| formula | space group | case | measured | method | remark | result |
|---|---|---|---|---|---|---|
| trigonal Al2Ga2N3As | P3m1 | - | - | PBEsol | - | density of states N(E) averaged over approximately EF ± 0.2 eV 0.152 states/eV per atom |
| hexagonal Nb3Ta2N5 | P-6m2 | +2.4% (0001) biaxial strain | - | PBE | doubtful | density of states N(E) averaged over approximately EF ± 0.2 eV 0.096 states/eV per atom |
| Ir3Rh | C2/m | +3.38% shear strain between [100] and [010] | - | PBE | - | density of states N(E) averaged over approximately EF ± 0.2 eV 1.033 states/eV per atom; strain energy per atom 9.132 meV atom⁻¹; shear stress 5.971 GPa |
| rhombohedral Sn2TiSe6 | R-3 | -0.5% (0001) biaxial strain | - | PBE+D3(BJ) | - | density of states N(E) averaged over approximately EF ± 0.2 eV 0.416 states/eV per atom; strain energy per atom 0.291 meV atom⁻¹; average in-plane stress (tensile positive) -0.471 GPa |
| Ta3Nb2C5 | C2/m | - | - | PBEsol | - | density of states N(E) averaged over approximately EF ± 0.2 eV 0.340 states/eV per atom |
| Mn6IrNi | P4/mmm | - | - | r2SCAN | doubtful | density of states N(E) averaged over approximately EF ± 0.2 eV 0.949 states/eV per atom; degree of spin polarisation around EF -4.79 %; largest local magnetic moment (spin contribution) 2.920 μ_B |
| cubic AlCu | Pm-3m | - | - | RPBE | - | density of states N(E) averaged over approximately EF ± 0.2 eV 0.368 states/eV per atom; avg. Fermi velocity vF 8.230 10⁵ m/s |
| Ta2WMoC4 | Amm2 | - | - | RPBE | - | density of states N(E) averaged over approximately EF ± 0.2 eV 0.627 states/eV per atom |
| hcp Pd | P63/mmc | started as hcp | Pd (Fm-3m): Young's modulus 123 GPa (polycrystal, 293 K); Pd (fcc, Fm-3m): shear modulus 44 GPa | PW91 | - | density of states N(E) averaged over approximately EF ± 0.2 eV 2.404 states/eV per atom; avg. Fermi velocity vF 2.328 10⁵ m/s; G_VRH 34.16 GPa; polycrystalline Young's modulus (Hill) 96.16 GPa; ΔE vs. FCC 33.77 meV atom⁻¹ |
| VPtS2Se2 | C2/m | +3% uniaxial strain along [001] | - | PBE+D3(BJ) | - | density of states N(E) averaged over approximately EF ± 0.2 eV 0.392 states/eV per atom; degree of spin polarisation around EF 59.43 %; largest local magnetic moment (spin contribution) 1.134 μ_B; strain energy per atom 4.898 meV atom⁻¹; σ_uniaxial (tensile > 0) 2.815 GPa |
| trigonal SnInAg2 | P3m1 | - | - | PBEsol | doubtful | density of states N(E) averaged over approximately EF ± 0.2 eV 0.322 states/eV per atom |
| trigonal Al3CuIrMo3 | P3m1 | +2% (0001) biaxial strain | - | LDA | - | density of states N(E) averaged over approximately EF ± 0.2 eV 0.549 states/eV per atom |
| Si4GeSn3 | R3m | +0.8% biaxial strain in the (0001) plane | - | PBE | - | density of states N(E) averaged over approximately EF ± 0.2 eV 0.166 states/eV per atom; strain energy per atom 1.135 meV atom⁻¹; average in-plane stress (tensile positive) 0.828 GPa |
| rhombohedral In2Fe4NbTa | R-3m | +2.4% (0001) biaxial strain | - | revPBE | doubtful | density of states N(E) averaged over approximately EF ± 0.2 eV 0.260 states/eV per atom |
| cubic lead selenide | Pm-3m | - | - | LDA | - | density of states N(E) averaged over approximately EF ± 0.2 eV 0.443 states/eV per atom; avg. Fermi velocity vF 5.710 10⁵ m/s; energy relative to the Cmcm phase 164.5 meV atom⁻¹ |
| trigonal MoNbCN | P3m1 | +2.4% (0001) biaxial strain | - | r2SCAN | - | density of states N(E) averaged over approximately EF ± 0.2 eV 0.386 states/eV per atom |
| TiGeSi | Fdd2 | at 1.5 GPa | - | r2SCAN | - | density of states N(E) averaged over approximately EF ± 0.2 eV 0.342 states/eV per atom |
| monoclinic AlGa3N2AsP | Cm | +1.5% (010) biaxial strain | - | r2SCAN | - | density of states N(E) averaged over approximately EF ± 0.2 eV 0.077 states/eV per atom |
| tetragonal TiHfC2 | P4/mmm | - | - | r2SCAN+rVV10 | - | density of states N(E) averaged over approximately EF ± 0.2 eV 0.125 states/eV per atom |
| monoclinic TiCr2NbP4 | Pm | under 6 GPa | - | PBE | - | density of states N(E) averaged over approximately EF ± 0.2 eV 0.519 states/eV per atom; degree of spin polarisation around EF 8.96 %; largest local magnetic moment (spin contribution) 2.462 μ_B |
| CuPt-ordered In2AsSb | R3m | -1.5% (10-10) biaxial strain | - | PBEsol | doubtful | density of states N(E) averaged over approximately EF ± 0.2 eV 0.035 states/eV per atom |
| PtAuIn4 | R-3m | +0.75% biaxial strain in the (0001) plane | - | PBEsol | - | density of states N(E) averaged over approximately EF ± 0.2 eV 0.350 states/eV per atom; strain energy per atom 0.757 meV atom⁻¹; average in-plane stress (tensile positive) 0.830 GPa |
| cubic W2CoTa | F-43m | - | - | r2SCAN+rVV10 | not the ground state | density of states N(E) averaged over approximately EF ± 0.2 eV 0.401 states/eV per atom; avg. Fermi velocity vF 3.540 10⁵ m/s; degree of spin polarisation around EF 21.72 %; largest local magnetic moment (spin contribution) 1.635 μ_B |
| cubic AlRuY2O6 | Fm-3m | under 20 GPa | - | r2SCAN+rVV10 | - | density of states N(E) averaged over approximately EF ± 0.2 eV 0.347 states/eV per atom |